Computed values

1. Si₂CN₄ (Aea2), substitutional Sr impurity at the C site (Sr_C): DFT-HSE06 (remark: this charge state isn't settled) shortest Sr–N separation, defect charge +1 2.38 angstrom, Sr off-site displacement, q = +1 2.50 angstrom, shortest Sr–N separation, defect charge 0 2.34 angstrom, Sr off-site displacement, q = 0 2.37 angstrom, shortest Sr–N separation, defect charge -1 2.34 angstrom, Sr off-site displacement, q = -1 1.96 angstrom
2. amorphous InGaZnO_x (In/Ga/Zn molar ratio 1/3/6), In atom (neighbours O at 2.06, 2.09, 2.10, 2.15 and 2.28 Å; nearest metal Zn at 2.66 Å; 4.02 Å from the defect) at an O vacancy with one H 2.8 Å away (charge 0; as H on metal; the missing O was bonded to 2 In, 1 Ga and 1 Zn; the metals nearest to the vacant site are In at 1.2 Å, Zn at 1.9 Å, Ga at 2.5 Å, In at 3.2 Å and Zn at 3.4 Å): HSE06 on r²SCAN geometries (remark: a learned potential made the glass; it may ionize in a larger cell; this form is never the stable one in HSE06) s-channel spin population in the atom's projector augmented-wave sphere 0.005 electrons, p spin population ρp inside the atom's PAW sphere 0.001 electrons, d-orbital spin population in the atom's PAW sphere 0.001 electrons
3. isolated Bi atom on H–Si(111) with one H bonded to every outermost Si atom: rev-vdW-DF2 (remark: the same calculation in r2SCAN+rVV10 missed its lab check on metal adatoms; it has partly or wholly broken a bond of the surface) adsorption energy referenced to the isolated gas-phase atom (negative if bound) -1.311 eV
4. Ga₂O₃ in the amorphous phase, O atom (bonded to 3 Ga; 3.33 Å from the defect) (the higher in coupling of 2 such) at an O vacancy (charge +2; the missing O was bonded to 3 Ga; nearest metals Ga at 1.7 Å, Ga at 2.0 Å, Ga at 2.8 Å, Ga at 3.3 Å and Ga at 3.3 Å): LAK on r²SCAN geometries (remark: such values missed their lab check; a learned potential made the glass; includes a lasting rearrangement of the glass) ¹⁷O quadrupolar coupling constant C_Q 6.43 MHz
5. the aqueous cleavage of the Mo-O bond of MoO2(OH)-OMoO2OH (a cluster model of MoO3) by water, 2 further explicit waters, in pure water, hydrolysis: PBE0-D3(BJ)/SMD//B3LYP-D4 (remark: this method missed its lab check; the change with temperature is unreliable; the metal has fewer neighbors than in many solids, so may react far more easily than its film; the metal may hold too few waters; ωB97M-V's barriers on metals are below measured ones; forms with a further bridge, which can be much lower, were left out) per-bond log10 TST rate (rate in s⁻¹) in water alone at T = 80 °C 5.4, per-bond log10 TST rate (rate in s⁻¹) in water alone at T = 160 °C 5.0
6. magnesium cadmium telluride (Mg₃CdTe₄) (P4̄3m), interstitial C atom (Cᵢ), chemically ordered alloy: r²SCAN+rVV10 with HSE06 band edges (remark: a lower state may be missing; spin-orbit coupling matters here, and is left out; a charge may not be stable; an unsure finite-size correction; the host's gap may be too narrow) E(2+/3+) - E_VBM 0.03 eV, E_CBM - E(2+/3+) 2.72 eV
7. gallium phosphide (GaP), substitutional Mn impurity at the Ga site (Mn_Ga), charge 0, spin 2, about C3v symmetry, nucleus: Ga with 4 P at 2.36 to 2.37 Å, 3.82 Å from the atom with the most spin, mean of 3 alike: DFT-HSE06 (remark: the isotropic part lacks core polarization) isotropic hyperfine parameter a(⁶⁹Ga) 14.6 MHz, ⁶⁹Ga anisotropic hyperfine parameter b (A∥ = a + 2b) -0.37 MHz
8. palladium silicide (Pd₂Si) (P6̄2m), bound Cl–vacancy pair, with the vacancy on the Pd site,, of the inequivalent Pd sites the lowest, Cl surrounded by 6 Pd and 5 Si, displaced host Si: r²SCAN+rVV10 on rescaled r²SCAN geometries (remark: not checked against measurements) ZPE-uncorrected E_bind(Cl_i–vacancy) with attraction taken as positive 1.42 eV, Cl–vacancy binding energy (relative to interstitial Cl, positive for attraction, with r2SCAN ZPE correction) 1.43 eV
9. MFM capacitor at 0 V (ferroelectric: tetragonal P4mm PbZr₀.₅Ti₀.₅O₃ (001), both electrodes: Au (001)), 16 cation planes thick, ending in (Zr,Ti)O2 below and PbO above, ordered alloy, fcc Au strained to fit the film, abrupt single-domain model, at the bottom electrode: PBEsol with a finer k-mesh on r²SCAN+rVV10 geometries (remark: the same calculation in r2SCAN+rVV10 missed its lab check; sensitive to the k-mesh; includes any change in the interface's bonding) ΔΦB for electrons (P away from electrode − P toward electrode) 1.19 eV
10. monoclinic HfO2 (P21/c), Ba on Hf's site next to interstitial Cu, charge 0, spin 1/2, about C1 symmetry: DD-PBE0 on HSE06 geometries total spin-up minus spin-down population of the Ba atoms 0.00 electrons, total spin-up minus spin-down population of the Cu atoms 0.62 electrons, total spin-up minus spin-down population of the Hf atoms -0.01 electrons, total spin-up minus spin-down population of the O atoms 0.39 electrons
11. ZrO₂:(Sr,Mo) in the polar Pca2₁ phase, on 3.12% and 3.12% of cation sites respectively, unstressed, a single quasi-random Zr₃₀SrMoO₆₄ supercell, uniform P reversal in which polar and spacer layers trade places: DFT-r2SCAN (remark: the same calculation in r2SCAN+rVV10 missed its lab check; real films switch at far lower fields) intrinsic coercive field from the maximum slope of the switching path, forward 6.4 MV/cm, Ec,int from the path's maximum slope, backward direction 6.1 MV/cm
12. gas-phase protolysis Ta((CH3)3CN)(N(CH3)2)3 + H2O2 → Ta((CH3)3CN)(N(CH3)2)2(OOH) + HN(CH3)2: r²SCAN-D4//ωB97X-D3(BJ) (remark: the same calculation in ωB97M-V missed its lab check on transition metals' reaction enthalpies) enthalpy change from reactants to products at 298 K -72.2 kJ mol⁻¹
13. unmodified copper (100), ordered monolayer of the thiol C11H22S (R-SH → RS* + ½ H2, R = undec-10-enyl), coverage 5.26 molecules nm⁻², 2 per surface cell: rev-vdW-DF2 (remark: not checked against measurements; without the metal adatoms that real thiolates bind) average reaction energy per adsorbate (uncoated surface and gas as reference, negative = favourable) -2.23 eV, monolayer formation energy per unit area from the uncoated surface and the gas (negative if favourable) -11.8 eV/nm²
14. HfZrO4 (Pc), Mg on Hf's site next to W on Hf's site, polar orthorhombic phase, Hf and Zr in alternate (001) planes, charge -1, spin 1/2, about C1 symmetry, nucleus: O with 1 W at 1.92 Å and 2 Zr at 2.11 to 2.19 Å, 1.92 Å from the atom with the most spin: DD-PBE0 on HSE06 geometries ¹⁷O isotropic hyperfine coupling constant 2.64 MHz, ¹⁷O dipolar hyperfine coupling T (A∥ = a_iso + 2T) -4.27 MHz, spin density integrated over the atom's Voronoi cell 0.021 electrons
15. α-cristobalite SiO2(101) with 4.9 single silanols per nm², band of the C-C stretch of CH2 bonded to C and N (2 modes per cell) at the reacting site after the step O-H* + SiMe3(NC4H8) → O-SiMe2(NC4H8)* + CH4, 1.6 nm² cell: DFT-PBEsol (remark: such values missed their lab check in r2SCAN+rVV10; the product may have lower forms) intensity-weighted band center in the harmonic approximation 958 cm^-1
16. gas-phase protolysis Mo(CH2CHCH2)Cp(CO)2 + HN(CH3)2 → Mo(N(CH3)2)Cp(CO)2 + CH3CHCH2: transition-state theory with Eckart tunneling on r²SCAN-D4//ωB97X-D3(BJ) (remark: the same calculation in ωB97M-V missed its lab check on rates) log10 k at 100 °C (high-pressure limit, k in cm³ molecule⁻¹ s⁻¹) -26.3, log10 k at 200 °C (high-pressure limit, k in cm³ molecule⁻¹ s⁻¹) -24.0, log10 k at 300 °C (high-pressure limit, k in cm³ molecule⁻¹ s⁻¹) -22.4, log10 k at 400 °C (high-pressure limit, k in cm³ molecule⁻¹ s⁻¹) -21.2
17. ruthenium silicide (RuSi) (Pm3̄m), vacancy-mediated Zn diffusion, substitutional on the Si site, paired with V_Si: optB86b-vdW on r²SCAN geometries (remark: the same calculation in r2SCAN missed its lab check; may not be converged with the cell's size) diffusion activation energy at constant vacancy concentration 1.99 eV
18. Mg at the Hf site in amorphous HfO₂ and amorphous SiO₂ between TiN(001) electrodes with 1.7 additional O per nm², 2.5 Å from the outermost electrode plane at interface 1 (with a-HfO₂), site bonded to 1 N and 6 O, 8.6×10¹³ cm⁻²: DFT-r2SCAN (remark: one site in one model; not checked against measurements) formation enthalpy at the electrode's Fermi level, hcp magnesium and hcp hafnium references 1.15 eV
19. Y,V co-doped antipolar orthorhombic Pbca HfO₂ with 6.25% Y and 6.25% V on the cation sites, σ = 0, single SQS configuration, Hf₂₈Y₂V₂O₆₄: r²SCAN+rVV10 (remark: not checked against measurements) energy relative to the polar orthorhombic Pca2_1 phase -7.3 meV per formula unit
20. reaction step c-C5H5* → CHCHCHCHCH* over Ir(100): r²SCAN+rVV10//rev-vdW-DF2 (remark: the same calculation in rev-vdW-DF2 missed its lab check) forward barrier Ea,fwd, referenced to the adsorbed reactant 0.91 eV
21. F at a Σ17(530)[001] STGB of bcc W, A = 0.88 nm² per solute: DFT-PBEsol (remark: the same calculation in r2SCAN missed its lab check) lowest segregation energy, referenced to a substitutional site in bulk W (negative values favour segregation) -2.83 eV
22. hydroxylated α-Al₂O₃(0001) (15.3 bridging OH/nm²), N atom (in a molecule with no bond to the surface; bonded to 2 C and Hf; one of 4 alike) of intact adsorbed Hf(NEt2)4, adsorbed at a surface density of 0.73 × 10¹⁴ per cm²: PBEsol ΔSCF on r²SCAN+rVV10 geometries (remark: not checked against measurements) ΔEB(N 1s) vs. N bonded to 2 C and Hf in gas-phase Hf[N(C2H5)2]4 -0.68 eV
23. Mo(110) (clean surface), C atom (in C8H20N2Si; bonded to H, N and C, and to 3 Mo of the surface) of reacted SiH2(NEt2)2 (split into C8H21N2Si (on Mo) and H (on Mo)), adsorbed at a surface density of 0.65 × 10¹⁴ per cm²: r²SCAN+rVV10 (remark: other products may be lower) bond length d(C-H) 1.13 angstrom, bond length d(C-N) 1.48 angstrom, d_C-C 1.53 angstrom, distance from C to the nearest surface Mo atom 2.46 angstrom, longest C–Mo bond length to the surface 2.57 angstrom, Δz above the uppermost heavy atom of the adsorbate-free surface 2.0 angstrom
24. cubic Y2O3 (Ia-3), Si on Y's site next to a vacancy of O, charge -1, on the Y site with 6 O at 2.25 to 2.33 Å, atom: Si with 2 O at 1.73 Å and 2 Y at 2.96 to 2.99 Å, part of the defect: HSE06 ΔSCF on r²SCAN geometries (remark: such values missed their lab check; the frozen core may make Si's shifts 10 to 20% too large) Si 2p core-level binding energy shift relative to substitutional Si on the Y site in charge state +1 -3.05 eV